First-principles data

Crystal & Symmetry & Method & Remark & Result \\
\hline
BaSrPbV₂O₈ & R3m & WC & doubtful & hole eff. mass (directional harmonic avg.) 2.529 m₀ \\
Cd₈S₅Te₃ & Cm & r²SCAN+rVV10 & - & theoretical largest energy gap near the Fermi level 0.347 eV; theoretical electronic gap between occupied and empty levels 0.347 eV \\